DFT results

iron cobalt germanide (FeCo4Ge3) in #123 by WC → net magnetic moment μ 0.82 μB per atom
Rb3RhH6 in Fm-3m by WC → volume 16.0 Å3/atom